Relaxed structures from a DFT study of an ordered monolayer of the phosphonic acid C12H27O3P (R-PO(OH)2 → RPO3H* + ½ H2, R = dodecyl) on bare Ni(111)

They can include metastable forms, forms that only their symmetry keeps from distorting, and reference structures, such as a clean host or a free molecule. Many lattices were held, and may come from another functional. Learned potentials proposed many of the starting structures, and made any amorphous part.

A slab (12 C, 26 H, 16 Ni, 3 O and 1 P atoms, net moment 10.7 μB), relaxed in rev-vdW-DF2 with the first 8 atoms held:
58
Lattice="-2.4503 4.244 0 -4.9006 0 0 0 0 42" pbc="T T F"
Ni -4.901 1.415 1
Ni -2.45 1.415 1
Ni -6.126 3.537 1
Ni -3.675 3.537 1
Ni -3.675 0.707 3.001
Ni -1.225 0.707 3.001
Ni -4.901 2.829 3.001
Ni -2.45 2.829 3.001
Ni -2.451 0.005 5.043
Ni -3.674 2.123 4.993
Ni -1.233 2.125 5.035
Ni -7.338 4.23 5.014
Ni -4.907 1.4 6.939
Ni -3.669 3.544 6.98
Ni -2.46 1.437 7.064
Ni -6.097 3.522 7.123
O -2.973 1.785 8.925
O -5.846 3.497 9.13
H -5.464 1.907 9.606
P -3.626 0.651 9.717
O -5.194 0.955 9.82
H -1.941 0.495 11.363
C -3.026 0.678 11.413
H -2.996 2.842 11.446
H -5.938 4.078 11.955
C -3.33 2.013 12.097
H -4.425 2.131 12.2
H -1.569 2.055 13.354
H -0.292 0.049 13.544
C -2.669 2.131 13.467
H -2.965 1.27 14.097
C -3.02 3.431 14.182
H -4.119 3.495 14.303
H -6.148 3.504 15.419
C -2.346 3.57 15.543
H -4.865 1.487 15.626
H -2.626 2.708 16.179
C -5.147 0.624 16.262
H -1.345 0.69 16.382
H -3.377 0.689 17.503
C -4.476 0.756 17.626
H -4.539 2.917 17.726
H -7.21 4.135 18.257
C -4.825 2.05 18.354
H -5.924 2.117 18.472
H -3.058 2.107 19.599
C -4.158 2.167 19.721
H -1.777 0.082 19.861
H -4.438 1.291 20.338
C -4.514 3.447 20.471
H -5.614 3.509 20.584
H -2.756 3.497 21.723
C -3.854 3.543 21.845
H -1.505 1.468 22.044
H -4.128 2.653 22.44
C -1.784 0.564 22.609
H -2.872 0.608 22.784
H -1.284 0.612 23.59

A slab (12 C, 26 H, 16 Ni, 3 O and 1 P atoms, net moment 10.3 μB), relaxed in rev-vdW-DF2 with the first 8 atoms held:
58
Lattice="-4.9006 0 0 0 -4.244 0 0 0 42" pbc="T T F"
Ni -2.45 -2.829 1
Ni 0 -2.829 1
Ni -3.675 -0.707 1
Ni -1.225 -0.707 1
Ni -3.675 -3.537 3.001
Ni -1.225 -3.537 3.001
Ni -2.45 -1.415 3.001
Ni 0 -1.415 3.001
Ni -0.01 -4.243 5.029
Ni -3.676 -2.13 5
Ni -1.206 -2.118 5.049
Ni -2.44 -0.013 5.004
Ni -2.448 -2.837 6.953
Ni -3.678 -0.717 6.956
Ni -4.877 -2.831 7.078
Ni -1.257 -0.72 7.118
O -4.431 -3.093 8.957
O -1.373 -0.643 9.097
P -0.557 -3.8 9.856
H -1.61 -1.901 9.896
O -1.569 -2.759 10.475
H -3.82 -0.944 10.748
C -4.618 -0.349 11.231
H -0.417 -1.073 11.68
H -3.429 -2.884 11.831
C -4.036 -3.668 12.303
H -2.366 -0.729 12.696
H -4.857 -3.173 12.852
C -3.156 -0.211 13.275
H -3.751 -1.013 13.751
H -1.914 -2.793 13.873
C -2.503 -3.596 14.354
H -0.818 -0.662 14.694
H -3.287 -3.086 14.946
C -1.602 -0.154 15.291
H -2.191 -0.963 15.761
H -0.347 -2.751 15.914
C -0.94 -3.559 16.381
H -4.162 -0.635 16.717
H -1.723 -3.051 16.978
C -0.045 -0.129 17.314
H -0.641 -0.938 17.775
H -3.683 -2.738 17.955
C -4.287 -3.543 18.414
H -2.625 -0.636 18.767
H -0.173 -3.031 19.003
C -3.41 -0.122 19.355
H -4.02 -0.925 19.81
H -2.124 -2.756 20.013
C -2.754 -3.544 20.464
H -1.133 -0.671 20.848
H -3.539 -3.013 21.036
C -1.915 -0.141 21.424
H -2.553 -0.928 21.862
H -0.606 -2.791 22.148
C -1.264 -3.58 22.548
H -0.656 -4.224 23.202
H -2.025 -3.088 23.176

A slab (12 C, 26 H, 16 Ni, 3 O and 1 P atoms, net moment 10.7 μB), relaxed in rev-vdW-DF2 with the first 8 atoms held:
58
Lattice="-2.4503 4.244 0 -4.9006 0 0 0 0 42" pbc="T T F"
Ni -4.901 1.415 1
Ni -2.45 1.415 1
Ni -6.126 3.537 1
Ni -3.675 3.537 1
Ni -3.675 0.707 3.001
Ni -1.225 0.707 3.001
Ni -4.901 2.829 3.001
Ni -2.45 2.829 3.001
Ni -2.453 0.006 5.044
Ni -3.677 2.124 4.993
Ni -1.235 2.127 5.035
Ni -7.34 4.232 5.015
Ni -4.912 1.406 6.941
Ni -3.674 3.548 6.982
Ni -2.464 1.443 7.065
Ni -6.101 3.53 7.131
O -2.988 1.812 8.923
O -5.853 3.529 9.148
H -5.483 1.935 9.614
P -3.642 0.685 9.726
O -5.214 0.979 9.812
H -1.972 0.577 11.395
C -3.06 0.741 11.432
H -3.068 2.906 11.457
H -5.963 4.137 11.977
C -3.396 2.075 12.108
H -4.494 2.173 12.198
H -1.655 2.149 13.392
C -2.757 2.214 13.489
H -0.397 0.132 13.552
H -3.051 1.355 14.123
C -3.129 3.516 14.192
H -4.231 3.572 14.296
H -6.28 3.612 15.461
H -5.014 1.588 15.633
C -2.481 3.671 15.566
H -2.766 2.813 16.205
C -5.3 0.73 16.271
H -1.501 0.789 16.376
H -3.549 0.819 17.54
C -4.65 0.88 17.646
H -4.729 3.041 17.725
H -0.036 0.02 18.282
C -5.017 2.179 18.358
H -6.119 2.24 18.461
H -3.269 2.261 19.63
C -4.37 2.319 19.735
H -1.998 0.235 19.84
H -4.656 1.452 20.362
C -4.741 3.61 20.46
H -5.842 3.67 20.558
H -3.001 3.687 21.74
C -4.101 3.734 21.844
H -1.754 1.663 21.998
H -4.384 2.857 22.454
C -2.043 0.77 22.576
H -3.134 0.818 22.731
H -1.562 0.838 23.565

A slab (12 C, 26 H, 16 Ni, 3 O and 1 P atoms, net moment 10.3 μB), relaxed in rev-vdW-DF2 with the first 8 atoms held:
58
Lattice="-4.9006 0 0 0 -4.244 0 0 0 42" pbc="T T F"
Ni -2.45 -2.829 1
Ni 0 -2.829 1
Ni -3.675 -0.707 1
Ni -1.225 -0.707 1
Ni -3.675 -3.537 3.001
Ni -1.225 -3.537 3.001
Ni -2.45 -1.415 3.001
Ni 0 -1.415 3.001
Ni -4.887 -4.242 5.031
Ni -1.223 -2.129 4.999
Ni -2.459 -0.012 5.009
Ni -3.691 -2.115 5.053
Ni -2.443 -2.834 6.957
Ni -1.216 -0.715 6.958
Ni -0.012 -2.83 7.078
Ni -3.635 -0.717 7.138
O -0.444 -3.066 8.956
O -3.525 -0.629 9.132
P -4.341 -3.779 9.876
H -3.272 -1.891 9.943
O -3.322 -2.75 10.512
H -0.818 -1.168 10.892
C -0.354 -0.237 11.265
H -1.184 -3.773 11.448
H -3.603 -1.164 12.337
C -4.444 -0.481 12.546
H -4.004 -3.772 12.889
H -0.882 -2.013 13.296
C -0.411 -1.077 13.657
H -1.248 -0.386 13.885
H -3.685 -2.054 14.7
C -4.521 -1.365 14.934
H -4.048 -0.428 15.291
H -0.947 -2.897 15.699
C -0.47 -1.962 16.057
H -1.303 -1.271 16.296
H -3.737 -2.945 17.084
C -4.57 -2.255 17.326
H -4.093 -1.32 17.681
H -0.993 -3.784 18.102
C -0.509 -2.852 18.457
H -1.336 -2.159 18.708
H -3.772 -3.851 19.464
C -4.595 -3.152 19.716
H -4.103 -2.222 20.063
H -1.022 -0.423 20.511
C -0.525 -3.74 20.857
H -1.343 -3.038 21.117
H -3.791 -0.513 21.848
C -4.6 -4.045 22.108
H -4.091 -3.121 22.446
H -1.048 -1.286 22.914
C -0.524 -0.374 23.261
H -1.319 -3.899 23.535
H -3.785 -1.427 24.244
C -4.58 -0.703 24.492
H -4.089 -4.043 24.889
H -0.288 -1.136 25.301

A slab (12 C, 26 H, 20 Ni, 3 O and 1 P atoms, net moment 12.9 μB), relaxed in rev-vdW-DF2 with the first 10 atoms held:
62
Lattice="-6.1257 2.122 0 0 -4.244 0 0 0 42" pbc="T T F"
Ni -2.45 -2.829 1
Ni 0 -2.829 1
Ni -3.675 -0.707 1
Ni -1.225 -0.707 1
Ni -4.901 1.415 1
Ni -1.225 -3.537 3.001
Ni -4.901 -1.415 3.001
Ni -2.45 -1.415 3.001
Ni 0 -1.415 3.001
Ni -3.675 0.707 3.001
Ni -3.688 -2.126 5.01
Ni -1.221 -2.131 5.019
Ni -4.921 0.001 5.04
Ni -2.455 -0.005 4.992
Ni -6.116 -2.115 5.058
Ni -2.461 -2.834 6.98
Ni -3.669 -0.711 6.972
Ni -1.261 -0.714 6.972
Ni -0.048 -2.841 7.135
Ni -4.894 1.417 7.081
O -4.476 1.179 8.966
O -0.177 -2.759 9.121
P -5.479 0.446 9.872
H -0.421 -4.034 9.976
O -0.363 -0.652 10.535
H -4.015 -1.16 10.691
H -2.952 -3.143 11.222
C -4.564 -0.345 11.198
H -5.284 -0.823 11.885
C -3.584 0.56 11.951
H -2.142 -0.999 12.274
H -4.136 1.324 12.527
H -1.112 -3.011 12.908
C -2.68 -0.25 12.879
C -1.661 -3.643 13.632
H -3.297 -0.816 13.603
H -0.119 -0.905 13.746
H -2.185 -2.939 14.307
C -0.663 -0.23 14.435
H -5.244 -0.843 14.535
H -1.212 -0.893 15.131
C -5.786 -1.517 15.226
H -4.227 1.231 15.313
H -0.205 -2.972 15.921
C -4.78 -2.356 16.011
H -3.246 -0.837 16.148
H -5.327 1.206 16.69
C -3.787 -1.527 16.823
H -2.214 -3.006 16.892
H -4.343 -0.88 17.527
C -2.781 -2.372 17.601
H -1.267 -0.837 17.782
H -3.324 -3.074 18.26
C -1.803 -1.549 18.438
H -0.247 -3.039 18.471
C -0.789 -2.404 19.196
H -2.371 -0.927 19.157
H -5.349 1.231 19.382
H -1.33 -3.102 19.859
C -5.91 0.525 20.017
H -5.179 -0.133 20.514
H -0.29 -1.007 20.799

A slab (12 C, 26 H, 20 Ni, 3 O and 1 P atoms, net moment 12.9 μB), relaxed in rev-vdW-DF2 with the first 10 atoms held:
62
Lattice="-6.1257 2.122 0 0 -4.244 0 0 0 42" pbc="T T F"
Ni -2.45 -2.829 1
Ni 0 -2.829 1
Ni -3.675 -0.707 1
Ni -1.225 -0.707 1
Ni -4.901 1.415 1
Ni -1.225 -3.537 3.001
Ni -4.901 -1.415 3.001
Ni -2.45 -1.415 3.001
Ni 0 -1.415 3.001
Ni -3.675 0.707 3.001
Ni -3.685 -2.123 5.027
Ni -1.226 -2.124 4.998
Ni -4.885 0 5.046
Ni -2.452 0.017 5.026
Ni -6.116 2.106 5.029
Ni -2.445 -2.82 7.03
Ni -0.025 -2.844 6.972
Ni -3.695 -0.711 7.032
Ni -1.218 -0.691 6.986
Ni -4.951 1.375 7.127
O -2.868 -1.45 8.718
O -4.79 1.167 9.162
P -3.814 -2.056 9.795
H -4.816 -0.099 9.938
O -4.638 -0.939 10.527
H -2.243 0.607 10.493
C -2.785 -2.842 11.038
H -1.169 -1.394 10.999
C -1.792 -1.916 11.749
H -3.444 0.899 11.765
H -0.352 -3.472 12.107
H -2.34 -1.14 12.312
C -0.887 -2.707 12.694
H -5.451 0.904 12.693
H -1.506 -3.252 13.432
C -5.992 0.279 13.429
H -4.435 -1.207 13.542
H -0.387 -1.132 14.098
C -4.985 -0.54 14.234
H -3.463 0.994 14.336
H -5.525 -1.21 14.93
C -3.991 0.307 15.025
H -2.412 -1.169 15.095
H -4.541 0.961 15.728
C -2.968 -0.521 15.801
H -1.446 -3.233 15.929
H -3.5 -1.214 16.481
C -1.979 0.317 16.608
H -0.397 -1.153 16.673
H -2.536 -3.282 17.314
C -0.962 -0.518 17.383
H -5.575 -1.103 17.548
H -1.497 -1.22 18.049
C -6.109 -1.81 18.212
H -4.553 0.942 18.251
H -0.549 -3.305 18.927
C -5.092 1.584 18.972
H -3.523 -1.149 19.141
H -5.63 0.891 19.643
C -4.082 -1.849 19.783
H -3.35 -2.505 20.283
H -4.583 -1.252 20.563

A slab (12 C, 26 H, 20 Ni, 3 O and 1 P atoms, net moment 12.9 μB), relaxed in rev-vdW-DF2 with the first 10 atoms held:
62
Lattice="-6.1257 2.122 0 0 -4.244 0 0 0 42" pbc="T T F"
Ni -2.45 -2.829 1
Ni 0 -2.829 1
Ni -3.675 -0.707 1
Ni -1.225 -0.707 1
Ni -4.901 1.415 1
Ni -1.225 -3.537 3.001
Ni -4.901 -1.415 3.001
Ni -2.45 -1.415 3.001
Ni 0 -1.415 3.001
Ni -3.675 0.707 3.001
Ni -1.232 -2.126 4.99
Ni -4.888 0.005 5.041
Ni -2.464 -0.004 5.021
Ni -6.12 2.116 5.008
Ni -3.693 -2.111 5.06
Ni -2.429 -2.833 6.985
Ni -0.022 -2.833 6.96
Ni -1.225 -0.713 6.977
Ni -3.643 -0.712 7.137
Ni -4.926 1.419 7.095
O -5.18 1.323 9.04
O -3.414 -0.515 9.086
H -5.611 -1.738 9.742
P -4.551 0.161 9.86
O -5.721 -0.829 10.236
H -2.575 -1.927 10.892
H -1.854 -3.498 11.208
C -4.006 0.772 11.467
C -2.634 -2.803 11.561
H -4.804 1.451 11.821
H -4.039 -0.109 12.134
H -0.888 -0.864 12.625
H -0.209 -2.469 12.922
C -2.363 -2.401 13.014
C -0.996 -1.768 13.258
H -3.154 -1.705 13.359
H -2.462 -3.296 13.66
H -5.403 -1.996 14.395
C -0.775 -1.403 14.726
H -4.739 0.635 14.682
C -5.532 1.335 15.01
H -1.567 -0.703 15.057
H -0.9 -2.31 15.349
H -3.798 -1.052 16.183
H -3.161 -2.679 16.449
C -5.321 1.682 16.483
C -3.945 -1.971 16.784
H -6.107 -1.853 16.811
H -5.467 0.77 17.095
H -2.194 -0.156 18.009
H -1.581 -1.796 18.25
C -3.741 -1.651 18.264
C -2.36 -1.085 18.59
H -4.518 -0.933 18.594
H -3.908 -2.569 18.86
H -0.574 -3.558 19.849
C -2.165 -0.792 20.079
H -6.116 1.152 20.127
C -0.776 -0.246 20.404
H -2.938 -0.073 20.411
H -2.345 -1.718 20.655
H -0.664 -0.027 21.478

A slab (12 C, 26 H, 24 Ni, 3 O and 1 P atoms, net moment 15 μB), relaxed in rev-vdW-DF2 with the first 12 atoms held:
66
Lattice="-7.3508 0 0 0 -4.244 0 0 0 42" pbc="T T F"
Ni -4.901 -2.829 1
Ni -2.45 -2.829 1
Ni 0 -2.829 1
Ni -6.126 -0.707 1
Ni -3.675 -0.707 1
Ni -1.225 -0.707 1
Ni -6.126 -3.537 3.001
Ni -3.675 -3.537 3.001
Ni -1.225 -3.537 3.001
Ni -4.901 -1.415 3.001
Ni -2.45 -1.415 3.001
Ni 0 -1.415 3.001
Ni -7.348 -4.239 4.999
Ni -2.461 -4.242 5.023
Ni -6.113 -2.124 5.019
Ni -3.69 -2.112 5.05
Ni -1.228 -2.117 5
Ni -4.882 -4.234 5.059
Ni -2.427 -2.817 6.986
Ni -0.02 -2.823 6.996
Ni -6.157 -0.7 6.977
Ni -1.206 -0.697 6.999
Ni -4.938 -2.823 7.126
Ni -3.645 -0.691 7.117
O -3.346 -0.873 9.039
O -5.087 -2.743 9.094
H -5.505 -3.947 9.848
P -4.418 -1.582 9.879
O -5.569 -0.607 10.347
H -2.246 -3.625 10.642
H -1.596 -1.997 10.873
C -2.268 -2.753 11.319
C -3.688 -2.181 11.416
H -4.391 -2.924 11.838
H -3.701 -1.316 12.103
H -0.244 -0.31 12.078
H -7.002 -2.911 12.314
C -0.333 -3.673 12.74
C -1.763 -3.139 12.713
H -2.443 -3.899 13.15
H -1.836 -2.258 13.381
H -5.736 -1.251 13.581
H -5.101 -3.859 13.807
C -7.229 -4.039 14.155
C -5.809 -0.356 14.229
H -0.582 -0.539 14.58
H -7.305 -3.147 14.807
H -3.863 -2.165 15.087
H -3.243 -0.522 15.3
C -5.37 -0.715 15.649
C -3.946 -1.265 15.728
H -6.074 -1.459 16.07
H -5.453 -4.063 16.295
H -1.976 -3.041 16.573
H -1.376 -1.393 16.796
C -3.5 -1.615 17.149
C -2.068 -2.147 17.221
H -4.193 -2.366 17.576
H -3.592 -0.717 17.791
H -0.062 -3.92 18.049
H -6.818 -2.269 18.337
C -1.615 -2.504 18.638
C -0.182 -3.031 18.691
H -2.306 -3.258 19.059
H -1.708 -1.612 19.285
H -7.238 -3.314 19.714

A slab (12 C, 26 H, 24 Ni, 3 O and 1 P atoms, net moment 15.6 μB), relaxed in rev-vdW-DF2 with the first 12 atoms held:
66
Lattice="-1.2251 6.366 0 -4.9006 0 0 0 0 42" pbc="T T F"
Ni -4.901 1.415 1
Ni -2.45 1.415 1
Ni -3.675 3.537 1
Ni -1.225 3.537 1
Ni -4.901 5.659 1
Ni -2.45 5.659 1
Ni -3.675 0.707 3.001
Ni -1.225 0.707 3.001
Ni -4.901 2.829 3.001
Ni -2.45 2.829 3.001
Ni -3.675 4.951 3.001
Ni -1.225 4.951 3.001
Ni -2.448 0.003 5.03
Ni -3.673 2.108 5.013
Ni -4.908 4.228 5.023
Ni -2.434 4.232 5.026
Ni -1.226 6.363 4.998
Ni -1.238 2.121 5.061
Ni -4.908 1.388 6.985
Ni -3.664 3.538 6.958
Ni -4.903 5.641 6.986
Ni -2.447 5.647 6.997
Ni -2.478 1.381 7.13
Ni -1.199 3.543 7.165
O -2.767 1.46 9.058
O -1.036 3.395 9.14
P -2.216 2.663 9.835
H -4.297 3.527 9.751
O -3.386 3.707 10.141
H -5.005 0.793 10.522
H -2.754 6.33 11.16
C -0.823 0.789 11.364
C -1.589 2.118 11.432
H -0.935 2.924 11.806
H -4.985 5.305 11.872
H -2.436 2.04 12.134
C -4.972 0.547 12.673
H -4.186 1.317 12.785
H -1.489 4.776 12.819
C -5.576 5.526 12.783
H -3.596 3.665 13.298
H -0.755 0.704 13.531
H -3.848 6.098 13.946
C -4.688 5.381 14.018
C -4.133 3.974 14.217
H -4.971 3.26 14.337
H -2.132 2.104 14.749
H -5.258 5.679 14.921
H -2.345 4.558 15.285
C -3.196 3.863 15.418
C -2.668 2.45 15.655
H -3.519 1.755 15.785
H -0.677 0.579 16.215
H -3.725 4.21 16.328
H -0.881 3.038 16.724
C -1.737 2.35 16.862
C -1.215 0.937 17.116
H -2.069 0.246 17.25
H -5.369 5.402 17.69
H -2.269 2.71 17.764
H -4.335 1.527 18.189
C -0.29 0.84 18.329
C -5.906 5.786 18.573
H -1.841 5.094 18.773
H -0.828 1.202 19.224
H -5.217 5.739 19.432

A slab (12 C, 26 H, 24 Ni, 3 O and 1 P atoms, net moment 15.7 μB), relaxed in rev-vdW-DF2 with the first 12 atoms held:
66
Lattice="-1.2251 6.366 0 -4.9006 0 0 0 0 42" pbc="T T F"
Ni -4.901 1.415 1
Ni -2.45 1.415 1
Ni -3.675 3.537 1
Ni -1.225 3.537 1
Ni -4.901 5.659 1
Ni -2.45 5.659 1
Ni -3.675 0.707 3.001
Ni -1.225 0.707 3.001
Ni -4.901 2.829 3.001
Ni -2.45 2.829 3.001
Ni -3.675 4.951 3.001
Ni -1.225 4.951 3.001
Ni -3.671 2.108 5.013
Ni -1.241 2.106 5.017
Ni -4.903 4.243 5.001
Ni -2.454 4.254 5.015
Ni -1.226 6.347 5.035
Ni -2.449 0 5.068
Ni -4.909 1.42 6.965
Ni -3.685 3.521 6.968
Ni -1.222 3.516 6.968
Ni -2.468 1.449 7.135
Ni -4.9 5.618 7.054
Ni -2.437 5.635 7.103
O -2.634 1.505 9.144
O -4.854 5.475 9.247
O -2.408 5.721 9.163
H -5.859 5.705 9.393
P -2.436 0.093 9.677
C -2.378 0.116 11.477
H -3.05 4.372 11.482
H -5.559 4.393 11.615
H -1.472 0.7 11.72
H -3.235 0.713 11.837
C -3.568 5.093 12.141
C -4.944 4.545 12.521
H -4.397 2.459 12.641
H -1.981 2.577 13.058
H -2.959 5.163 13.058
H -5.47 5.296 13.143
C -4.834 3.234 13.303
C -1.253 2.723 13.875
H -0.622 0.658 14.027
H -4.114 3.367 14.132
H -3.116 0.708 14.395
H -1.688 3.5 14.534
C -1.095 1.427 14.67
C -2.407 0.878 15.226
H -2.991 5.184 15.387
H -0.386 1.594 15.502
H -5.483 5.24 15.73
H -2.878 1.646 15.871
C -3.467 5.953 16.027
C -4.784 5.408 16.571
H -4.155 3.344 16.747
H -2.767 6.125 16.864
H -1.75 3.415 17.029
H -5.258 6.18 17.209
C -4.641 4.116 17.376
C -1.075 3.578 17.888
H -0.465 1.494 18.081
H -3.96 4.285 18.231
H -1.56 4.35 18.513
C -0.941 2.282 18.687
H -1.924 1.904 19.015
H -5.221 2.429 19.586
